## CdAu2I4 [I-4]
r2SCAN+rVV10 results
nearest neighbours (Au–I): 2.78 Å
nearest neighbours (Cd–I): 2.81 Å

## LaMgRh2Si2 [P-3m1]
r²SCAN results
nearest neighbours (Rh–Si): 2.43 Å
nearest neighbours (Mg–Rh): 2.62 Å
nearest neighbours (La–Si): 3.18 Å

## ScSn5 [Cmmm]
r²SCAN results
nearest neighbours (Sc–Sn): 3.12 Å
nearest neighbours (Sn–Sn): 3.13 Å

## Y4Mo2Si3C3 [C2/c]
r²SCAN results
nearest neighbours (Mo–C): 2.12 Å
nearest neighbours (Si–Si): 2.40 Å
nearest neighbours (Y–C): 2.44 Å

## ordered MoTe0.5Se1.5 [P-6m2]
r2SCAN+rVV10 results
nearest neighbours (Mo–Se): 2.54 Å
nearest neighbours (Mo–Te): 2.69 Å

## C16H14CoN8 [P2_1/c]
r2SCAN+rVV10 results
nearest neighbours (C–H): 1.08 Å
nearest neighbours (C–N): 1.17 Å
nearest neighbours (C–C): 1.38 Å
nearest neighbours (Co–N): 2.08 Å

## Ba8Au5 [C2/m]
r²SCAN results
nearest neighbours (Ba–Au): 3.23 Å

## GdNiSn [Pnma]
r²SCAN results
nearest neighbours (Ni–Sn): 2.60 Å
nearest neighbours (Gd–Ni): 3.01 Å

## Sr2Cu6As3 [P-62m]
r²SCAN results
nearest neighbours (Cu–As): 2.39 Å
nearest neighbours (Sr–As): 3.22 Å

## SrAgZn [P-6m2]
r²SCAN results
nearest neighbours (Ag–Zn): 2.65 Å
nearest neighbours (Sr–Ag): 3.40 Å

## CaCuV2O7 [P2/c]
r²SCAN results
nearest neighbours (V–O): 1.63 Å
nearest neighbours (Cu–O): 1.91 Å
nearest neighbours (Ca–O): 2.28 Å

## CaRh4As3 [P4/mmm]
r²SCAN results
nearest neighbours (Rh–As): 2.42 Å
nearest neighbours (Ca–As): 3.17 Å